## BiInO3 (bismuth indate) [Pna2_1, orthorhombic], +0.5% (010) biaxial strain
HSE06 hybrid DFT results
calculated band gap: 4.23 eV